Calculated properties

r2SCAN gives interstitial Ti in zinc-blende GaP (space group F-43m) a distance from the Ti atom to its nearest neighbour, P (charge +3) of 2.38 Å, a distance from the Ti atom to its nearest neighbour, Ga (charge +2) of 2.56 Å, a distance from the Ti atom to its nearest neighbour, Ga (charge +1) of 2.53 Å, a distance from the Ti atom to its nearest neighbour, Ga (charge 0) of 2.46 Å and a distance from the Ti atom to its nearest neighbour, Ga (charge -1) of 2.44 Å.